Calculated properties

Calculations on YMo2Fe5Co5 (space group P-1, #2) with DFT (r2SCAN) yield a maximum on-site magnetic moment of 2.95 μB, a saturation magnetic polarisation Js of 1.35 T, an absolute spin polarisation at the Fermi level of 22 % and an E(lowest non-FM order) − E(FM) of 47 meV per magnetic atom.
With the study of doping limits (r²SCAN, against HSE06's band edges), we obtain for Cu2GeTeS2 (space group Imm2, #44) an n-type doping limit below the conduction band minimum of 0.258 eV and a lowest Fermi level attainable by p-type doping, referenced to the VBM of -0.49 eV.
With DFT (r2SCAN), we obtain for Li2Si2O5 (space group Ccc2) a total magnetic moment per atom of 0.00 μB per atom.
With hybrid DFT (HSE06), we obtain for Ag2SiO3 (space group P212121) a calculated energy band gap of 2.03 eV.
With DFT (r2SCAN), we obtain for a neutral O vacancy in Bi2TiO5 (space group Cmc21) (O-rich) a formation energy E_f of 3.70 eV.
With hybrid DFT (HSE06), we obtain for HfSnO3 (space group Pbam) a static k value of 46.5.
Calculations on Cu2SnTe3 (space group Cc, #9) with r²SCAN+rVV10 yield a shear modulus μ of 23 GPa and a Young modulus of 61 GPa.
With DFT (r2SCAN), we obtain for Pr4Ni8H (space group Pmm2, #25) (nonmagnetic calculation) a formation energy from the elements of -0.21 eV/atom.